Formula  Symmetry  Case  Functional  Remark  Result
Th2N2S  I4/mmm, No. 139  -  DFT (r2SCAN)  doubtful  hole mass (harmonic mean over directions) 0.911 m_e
ordered SiS0.25Se1.75  C2, No. 5  -  TPSS  -  hole mass (harmonic mean over directions) 1.042 m_e
ordered Sn0.25Ge0.5Si0.25O2  Cmmm, No. 65  -  DFT (PBEsol)  -  hole mass (harmonic mean over directions) 1.380 m_e; shear modulus (Hill average) 130.2 GPa; Young's modulus (Hill average) 328.5 GPa; Poisson's ratio (Hill average) 0.261; longitudinal speed of sound in a polycrystal 8.189 km/s
SnZnS2  P-6m2, No. 187  at 0.5 GPa  GLLB-SC  -  hole mass (harmonic mean over directions) 0.534 m_e
ordered Hf0.5Ti0.5S2  Pmmn, No. 59  -  DFT (PBEsol)  -  hole mass (harmonic mean over directions) 0.314 m_e
rutile ZnF2  P42/mnm, No. 136  +0.8% uniaxial strain along [100]  optB88-vdW  doubtful  hole mass (harmonic mean over directions) 3.025 m_e
Cd7HgS8  Cm  -  PBEsol+D3  -  hole mass (harmonic mean over directions) 0.308 m_e
ordered Hf0.5Ti0.5O2  Pmmm, No. 47  +1.5% uniaxial strain along [010]  DFT (r2SCAN)  -  hole mass (harmonic mean over directions) 2.305 m_e; energy relative to the unstrained cell 3.153 meV/atom; uniaxial stress, positive in tension 6.120 GPa
ScGaAl2N4  Cm  -  DFT (PBEsol)  -  hole mass (harmonic mean over directions) 2.250 m_e; shear modulus (Hill average) 78.98 GPa; Young's modulus (Hill average) 206.5 GPa; Poisson's ratio (Hill average) 0.307; longitudinal speed of sound in a polycrystal 8.409 km/s
ZrC2O6  C222, No. 21  -  DFT (PBE)  doubtful  hole mass (harmonic mean over directions) 2.297 m_e
willemite-II Si3N4  I-43d  +2% biaxial strain in the (001) plane  DFT (PBEsol)  doubtful  hole mass (harmonic mean over directions) 1.333 m_e
GaAl2N3  P3m1  -  DFT (PBE)  -  hole mass (harmonic mean over directions) 0.710 m_e